formula, space group, case, functional, "δ_IS (Sn, rel. to CaSnO₃ or SnO₂) [mm/s]", nuclear quadrupole splitting of Sn [mm/s], tin electric field gradient (V_zz) [×10²¹ V/m²], η_Q(Sn)
monoclinic Ba₄IrSn, C2/c, 119Sn Mössbauer spectroscopy, r2SCAN, 1.99, -0.91, 10.7, 0.37